formula & symmetry & case & theory & result \\
\hline
Al$_{2}$AsIn$_{3}$Sb$_{4}$ & Imm2, orthorhombic & - & r²SCAN & directionally averaged hole effective mass (harmonic mean) 0.103 m_e; median energy of optical transitions 3.588 eV \\
intermetallic Sc$_{3}$Rh$_{2}$Ag$_{3}$ & P$\bar{6}$2m, hexagonal & - & SevenNet-l3i5 (machine-learned potential) & elastic stiffness constant C$_{44}$ 19.02 GPa; Poisson's ratio (Voigt–Reuss–Hill average) 0.381; v$_{L}$ (polycrystal) 4.284 km/s; polycrystalline shear wave velocity 1.878 km/s; elastic Debye temperature θ$_{D}$ 237.0 K \\
MnRuBr$_{6}$ (manganese ruthenium bromide) & C2/m, monoclinic & - & DFT-LDA & electronic density of states near the Fermi level (within about 0.2 eV) 0.830 states/eV per atom; DOS spin polarization near E$_{F}$ -12.28 %; maximum local spin moment 4.138 μ_B \\
BaFSbTe$_{2}$ & P4/mmm, tetragonal & - & PET-MAD-S 1.6 (machine-learned potential) & modulus of rigidity (Hill average) 23.51 GPa; E$_{Hill}$ 60.48 GPa; elastic stiffness constant C$_{11}$ 102.8 GPa; elastic stiffness constant C$_{12}$ 23.22 GPa; elastic stiffness constant C$_{13}$ 14.01 GPa; elastic stiffness constant C$_{33}$ 116.9 GPa \\
AgLiWO$_{4}$ (silver lithium tungsten oxide) & I$\bar{4}$, tetragonal & on the lattice of NaLiWO4 & evGW0@r2SCAN & calculated band gap E$_{g}$ 4.9 eV \\
C$_{4}$H$_{2}$N$_{4}$S$_{4}$ & C2/c, monoclinic & at 4.5 GPa & DFT-LDA & calculated band gap E$_{g}$ 2.6 eV \\
Br$_{3}$Cd$_{3}$Sb & Pm$\bar{3}$m, cubic & -3.6% biaxial strain in the (111) plane & WC & reflectance at 589 nm 28.67 %; index of refraction at 589 nm 2.889; extinction coefficient k at 589 nm 1.038; index of refraction at 193 nm 1.427; extinction coefficient k at 193 nm 1.340 \\
Cd$_{5}$Hg$_{3}$Se$_{6}$Te$_{2}$ & R3m, rhombohedral & - & HISS & calculated band gap E$_{g}$ 0.5 eV \\
Ti5S6Te4 & P3m1 & - & r2SCAN+D3(BJ) & average volume per atom 22 Å^3/atom \\
Cu & Im$\bar{3}$m, cubic & - & RPA@r2SCAN & energy relative to fcc 38.97 meV/atom \\
MnCo2Pt8 & C2/m & - & r²SCAN & magnetic moment per atom 0.9 μ_B/atom \\
Cl$_{2}$O$_{2}$Se & Fdd2, orthorhombic & at 2 GPa & HSE06+D3 & average volume per atom 21 Å^3/atom \\